Calculated properties

triclinic CuMnGaS3 (space group P1), neutral vacancy on the sulfur sublattice (V_S) (next to 1 Cu, 1 Ga and 2 Mn), 36-atom cell by PBEsol+DMFT => largest screened d-shell local moment in the paramagnetic phase 4.758 Bohr magnetons, highest instantaneous on-site magnetic moment of the d electrons 4.785 Bohr magnetons
tetragonal AuAl8 (space group I4/mmm) by EAM (force field) => lowest Γ-point phonon frequency excluding acoustic modes (imaginary reported as negative) 90.12 cm-1